First-principles data

| crystal | space group | system | method | B_0 [GPa] | lab value |
|---|---|---|---|---|---|
| SnPd2Au | I-4m2, No. 119 | - | PET-OMat-S (machine-learned potential) | 130 | - |
| SnPd2Ti | I4/mmm, No. 139 | - | PET-MAD-S 1.6 (machine-learned potential) | 136 | - |
| Zr4ZnC2Sb | P-6m2 | - | PBEsol | 128 | - |
| AgBa2Sb | R3m, No. 160 | - | LDA | 25 | - |
| AgPdLaCa | F-43m, No. 216 | - | HSE06 | 54 | - |
| Sr2OPo | P4/nmm, No. 129 | - | PBEsol | 44 | - |
| IrPSe | Pmn2_1, No. 31 | - | PBEsol | 184 | - |
| Y2TeS | R3m, No. 160 | - | PET-MAD-S 1.6 (machine-learned potential) | 73 | - |
| Sn2OFI | Cmme | - | SevenNet-l3i5+D3(BJ) (machine-learned potential) | 35 | - |
| Sr4Ag3AuP2Sb2 | Imm2 | - | PET-OMAD-S (machine-learned potential) | 54 | - |
| Ta3ZrSi2 | Fmm2, No. 42 | - | PBEsol | 201 | - |
| Cs2La2ZnCdSe6 | Amm2 | - | PBEsol | 22 | - |
| cubic KTO | - | relaxed from P4mm | PBEsol | 204 | bulk modulus = 230 GPa |
| ZnCd3HgTe5 | R3m, No. 160 | - | PET-OMat-S (machine-learned potential) | 35 | - |
| Al2ZnCu3 | P4/mmm, No. 123 | - | HSE06 | 117 | - |
| SiGe3S8 | I-42m, No. 121 | - | MACE-MPA-0+D3(BJ) (machine-learned potential) | 21 | - |
| ZnLiZrHf | P4mm, No. 99 | - | PBEsol | 88 | - |
| SrYAu2Zn2 | P-3m1 | - | PBEsol | 64 | - |
| WTiP | Pmmn, No. 59 | - | MACE-MPA-0 (machine-learned potential) | 256 | - |
| Ir3Ru3MoTi | P4mm, No. 99 | - | PET-OMat-S (machine-learned potential) | 270 | - |
| PdPt3Y4 | P4/mmm, No. 123 | - | PET-OMat-S (machine-learned potential) | 104 | - |
| Ga3In2Sb5 | I-4m2, No. 119 | - | PET-MAD-S 1.6+D3(BJ) (machine-learned potential) | 47 | - |
| AlGa3Sr | I4mm, No. 107 | - | PBEsol | 57 | - |
| AlW2Nb3 | P4/mmm, No. 123 | - | PBEsol | 207 | - |
| Ge4Sn | R3m, No. 160 | - | MACE-MPA-0 (machine-learned potential) | 63 | - |
| ZnPdPtTi | I-4m2, No. 119 | - | PBEsol | 198 | - |
| CdPbSn2S3Se | Pm | - | PBEsol | 40 | - |
| CuAuSrGe2 | I-4m2, No. 119 | - | HSE06 | 77 | - |
| Al2InScN4 | Cm, No. 8 | - | PBEsol | 213 | - |
| CuRh3 | I4/mmm | - | PBEsol | 261 | - |
| PbLaO2Cl | I4mm, No. 107 | - | PBEsol | 37 | - |
| HfAg3LiSe4 | P-43m, No. 215 | - | SevenNet-l3i5+D3(BJ) (machine-learned potential) | 32 | - |